a T-phase (P42/nmc) Hf0.5Zr0.5O2 (101) film with 6 layers of metal ions and vacuum on both sides (indexed on a 3.6 × 3.6 × 5.2 Å cell, Hf and Zr in alternate planes, bare, doped with 1 Si for Hf per 45 Å² cell, dopants in the outermost cation layer) was studied in one-shot HSE06 on r²SCAN+rVV10 orbitals and geometries (remark: the same calculation in r2SCAN+rVV10 missed its lab check; the doped film is only metastable), where its ΔE_seg of Si from the film centre (favourable if < 0) equals -0.487 eV per Si.